Computed values

According to r2SCAN meta-GGA, vacancy-mediated Be diffusion in platinum dialuminide (No. 225) (on Al's site, paired with a vacancy of Al) (remark: not checked against measurements; activation energies built on it missed their lab check) has a migration barrier in all three dimensions of 0.94 eV and an energy of the highest solute–vacancy exchange transition state above the lowest-energy solute–vacancy pair of 0.84 eV.
According to PBEsol on r2SCAN geometries, interstitial Ta (Taᵢ) diffusion in zirconium carbide (No. 225) (remark: not checked against measurements) has a migration barrier in all three dimensions of 1.59 eV and a solution energy at the highest saddle point, relative to bulk Ta of 10.24 eV.
According to optB86b-vdW on r2SCAN geometries, vacancy-mediated Zr diffusion in RuTi (No. 221) (starting from Zr on Ru's site and a vacancy of Ru, whose lowest pair has Zr moved to Ti's site) (remark: not checked against measurements; a structure wasn't relaxed in its final electronic state; an upper bound; activation energies built on it missed their lab check) has a migration barrier in all three dimensions of 4.31 eV.
According to r2SCAN meta-GGA, interstitial Ir (Irᵢ) diffusion in tantalum nitride (No. 189) (remark: not checked against measurements) has a migration energy along [001] of 3.12 eV and an upper bound on the 3D migration barrier of 3.96 eV.
According to DFT (PBEsol), V_As-mediated Te_As diffusion in gallium arsenide (path: the lowest for long-range travel, charge -2) has an E_mig of 2.48 eV.
At the DFT (PBEsol) level, W migration by the interstitial mechanism in Si2N2O (Cmc21) (path: the lowest for long-range travel along one line, charge +2) (remark: a change of spin could lower the barrier; not checked against measurements) shows an E_mig of 1.05 eV and a migration volume (positive if pressure raises the barrier) of 7.3 Å3.
At the r2SCAN meta-GGA level, interstitial Ru (Ruᵢ) diffusion in niobium disilicide (No. 180) (remark: not checked against measurements) shows a migration energy along [001] of 1.71 eV, a migration barrier in all three dimensions of 1.89 eV and a solution energy at the highest saddle point, relative to bulk Ru of 4.14 eV.
According to optB86b-vdW on r2SCAN geometries, vacancy-mediated Rh diffusion in tungsten (No. 223) (on W's site, paired with a vacancy of W) (remark: not checked against measurements) has a migration barrier in all three dimensions of 3.11 eV, an energy of the highest solute–vacancy exchange transition state above the lowest-energy solute–vacancy pair of 2.80 eV and a vacancy–solute binding energy, positive for attraction of 0.24 eV.
According to r2SCAN meta-GGA, diffusion of the Si self-interstitial along the coincidence interface of C54 TiSi2(001) with Ti-terminated TiN(111) (matched at 7:19 surface cells, rotated by 4.2°, TiN strained by -3.1% and -3.6%, with a the shortest axis and c the longest) (remark: this method missed its lab check; an idealized interface; the host has moments that may be an artifact; not relaxed in its magnetic state; may depend on the cell's width; the interface was relaxed in a higher electronic state) has a migration energy along [110] of 1.23 eV, an activation energy for in-plane migration normal to [110] of 1.23 eV, a lowest-direction migration energy relative to bulk of 1.16 eV and a migration barrier in the easiest direction minus the bulk's, plus the segregation energy of -1.21 eV.
According to PBEsol on r2SCAN geometries, interstitial Pt (Ptᵢ) diffusion in diniobium nitride (No. 162) (remark: not checked against measurements; a lower, disordered structure isn't counted) has an activation energy for migration within the (001) plane of 0.86 eV, a migration barrier in all three dimensions of 2.03 eV and a solution energy at the highest saddle point, relative to bulk Pt of 6.56 eV.
According to PBEsol on r2SCAN geometries, vacancy-mediated Fe diffusion in tungsten carbide (No. 187) (on C's site, paired with a vacancy of C) (remark: not checked against measurements; an upper bound; a lower path may be missing; activation energies built on it missed their lab check) has an activation energy for migration within the (001) plane of 3.26 eV and an energy of the highest solute–vacancy exchange transition state above the lowest-energy solute–vacancy pair of 1.51 eV.
At the r2SCAN meta-GGA level, diffusion of the pair of substitutional Co and a vacancy on Si sites along the (131) twin boundary in C54 TiSi2 (with a the shortest axis and c the longest) (remark: not checked against measurements) shows a migration energy along [101̄] of 1.68 eV, an activation energy for in-plane migration normal to [101̄] of 1.68 eV, a lowest-direction migration energy relative to bulk of 0.87 eV and a migration barrier in the easiest direction minus the bulk's, plus the segregation energy of -1.28 eV.
At the RPBE on r2SCAN geometries level, vacancy-mediated Be diffusion in ScAl (No. 221) (on Sc's site, paired with a vacancy of Sc) (remark: not checked against measurements; the whole cell distorts, so it may depend on the cell's size; an upper bound; activation energies built on it missed their lab check) shows a migration barrier in all three dimensions of 1.44 eV and an energy of the highest solute–vacancy exchange transition state above the lowest-energy solute–vacancy pair of 1.11 eV.
At the optB86b-vdW on r2SCAN geometries level, La migration by the vacancy mechanism in NbN (P-6m2) (on Nb's site, paired with a vacancy of Nb) (remark: not checked against measurements; activation energies built on it missed their lab check) shows an activation energy for migration within the (001) plane of 3.50 eV, an upper bound on the 3D migration barrier of 3.72 eV and an energy of the highest solute–vacancy exchange transition state above the lowest-energy solute–vacancy pair of 1.30 eV.
According to optB86b-vdW on r2SCAN geometries, vacancy-mediated Au diffusion in ruthenium monosilicide (No. 221) (on Ru's site, paired with a vacancy of Ru) (remark: not checked against measurements; an upper bound; activation energies built on it missed their lab check) has a migration barrier in all three dimensions of 3.70 eV and an energy of the highest solute–vacancy exchange transition state above the lowest-energy solute–vacancy pair of 1.92 eV.
According to optB86b-vdW on r2SCAN geometries, vacancy-mediated Si diffusion in molybdenum monocarbide (No. 187) (on Mo's site, paired with a vacancy of Mo) (remark: not checked against measurements; activation energies built on it missed their lab check) has an activation energy for migration within the (001) plane of 3.00 eV, an upper bound on the 3D migration barrier of 3.49 eV and an energy of the highest solute–vacancy exchange transition state above the lowest-energy solute–vacancy pair of 0.62 eV.
At the r2SCAN meta-GGA level, diffusion of the pair of substitutional P and a vacancy on Al sites along the (112)[1-10] symmetric tilt grain boundary in θ-CuAl2 (remark: not checked against measurements; a path might leave an antisite behind; a lower path may exist) shows a migration energy along [11̄0] of 1.45 eV, a lowest-direction migration energy relative to bulk of 0.32 eV and a migration barrier in the easiest direction minus the bulk's, plus the segregation energy of -0.62 eV.
At the PBEsol on r2SCAN geometries level, Pd migration by the vacancy mechanism in VN (P-6m2) (on N's site, paired with a vacancy of N) (remark: not checked against measurements; an upper bound; activation energies built on it missed their lab check) shows an activation energy for migration within the (001) plane of 3.28 eV, an upper bound on the 3D migration barrier of 3.92 eV and an energy of the highest solute–vacancy exchange transition state above the lowest-energy solute–vacancy pair of 1.17 eV.
At the RPBE on r2SCAN geometries level, vacancy-mediated Sc diffusion in hafnium diboride (No. 191) (on Hf's site, paired with a vacancy of Hf) (remark: not checked against measurements; activation energies built on it missed their lab check) shows an activation energy for migration within the (001) plane of 6.20 eV, an upper bound on the 3D migration barrier of 8.55 eV and an energy of the highest solute–vacancy exchange transition state above the lowest-energy solute–vacancy pair of 5.03 eV.
According to optB86b-vdW on r2SCAN geometries, Cd migration by the vacancy mechanism in IrAl (Pm-3m) (on Ir's site, paired with a vacancy of Ir) (remark: not checked against measurements; an upper bound; activation energies built on it missed their lab check) has a migration barrier in all three dimensions of 4.35 eV and an energy of the highest solute–vacancy exchange transition state above the lowest-energy solute–vacancy pair of 1.18 eV.
At the RPBE on r2SCAN geometries level, interstitial Be (Beᵢ) diffusion in niobium carbide (No. 225) (remark: not checked against measurements; the ideal crystal is unstable in this method) shows a migration barrier in all three dimensions of 2.09 eV and a solution energy at the highest saddle point, relative to bulk Be of 4.85 eV.
According to r2SCAN meta-GGA, interstitial Mg (Mgᵢ) diffusion in zirconium disilicide (No. 63) (axes c < a < b) (remark: not checked against measurements) has an activation energy for migration within the (010) plane of 1.24 eV, a migration barrier in all three dimensions of 2.03 eV and a solution energy at the highest saddle point, relative to bulk Mg of 4.48 eV.
According to r2SCAN meta-GGA, diffusion of the pair of substitutional Ru and a vacancy on Al sites along the coincidence interface of Al3Sc(111) with O-terminated α-quartz SiO2(0001) (matched at 3:4 surface cells, rotated by 30°, SiO2 strained by 1.7% and 1.7%) (remark: this method missed its lab check; an idealized interface; a lower structure may exist) has a migration energy along [101̄] of 2.18 eV, a migration energy along [1̄21̄] of 2.18 eV, a lowest-direction migration energy relative to bulk of 0.15 eV and a migration barrier in the easiest direction minus the bulk's, plus the segregation energy of -2.22 eV.
At the r2SCAN meta-GGA level, Fe migration by the vacancy mechanism in Ti2AlN (P63/mmc) (on Al's site, paired with a vacancy of Al) (remark: not checked against measurements; activation energies built on it missed their lab check) shows an activation energy for migration within the (001) plane of 0.84 eV and an energy of the highest solute–vacancy exchange transition state above the lowest-energy solute–vacancy pair of 0.79 eV.